First-principles data

r2SCAN+rVV10 gives orthorhombic La3 Sb1 Te2 (space group Immm, no. 71) an absorptive part of the interband relative permittivity at 0.5 eV of 3.5, an absorptive part of the interband relative permittivity at 0.75 eV of 0.99, an absorptive part of the interband relative permittivity at 1 eV of 0.65, an absorptive part of the interband relative permittivity at 1.25 eV of 0.98, an absorptive part of the interband relative permittivity at 1.5 eV of 1.7 and an absorptive part of the interband relative permittivity at 2 eV of 4.4. r2SCAN gives monoclinic ordered AgGa1.5Al1.5 (space group C2/m, no. 12) an absorptive part of the interband relative permittivity at 3 eV of 10 and an absorptive part of the interband relative permittivity at 5 eV of 2.4.